- Al5PAs2Sb2 (Imm2): HSE12s aggregate compressional wave velocity VP 5.779 km/s, polycrystalline transverse sound velocity 3.312 km/s, Debye temperature from elastic wave velocities 375.9 K
- MnBi2O6 (P-31m): PBEsol (remark: not the ground state) aggregate compressional wave velocity VP 5.284 km/s, polycrystalline transverse sound velocity 2.605 km/s, Debye temperature from elastic wave velocities 376.3 K